{"formula": "Fe2Rh3Pt2Ni", "sg": "Amm2", "xc": "PBEsol", "energy of formation [eV per atom]": -0.03}
{"formula": "CsCl-type ScRh", "xc": "LAK", "reflectance at 589 nm [%]": 54.21, "refractive index at 589 nm": 1.589, "extinction coefficient at 589 nm": 2.679, "refractive index at 193 nm": 0.998, "extinction coefficient at 193 nm": 2.654}
{"formula": "BaSrYVO6", "sg": "I-4", "xc": "HSE06", "calculated smallest direct gap [eV]": 2.999}
{"formula": "Y3Ir3Sn", "sg": "Cmcm", "xc": "PBEsol", "elastic Debye temperature [K]": 218.9}
{"formula": "SnC2N2Se2", "sg": "P-1", "xc": "evGW0@r2SCAN", "calculated smallest direct gap [eV]": 3.705}
{"formula": "K3Na6SbAs2O12", "sg": "I222", "xc": "r²SCAN", "volume [Å³ per atom]": 15.3}
{"formula": "GaAl2As3", "sg": "P3m1", "case": "+3.6% biaxial strain in the (0001) plane", "xc": "r²SCAN", "volume [Å³ per atom]": 24.1}
{"formula": "In5PAs4", "sg": "Imm2", "xc": "PBEsol", "elastic Debye temperature [K]": 247.2}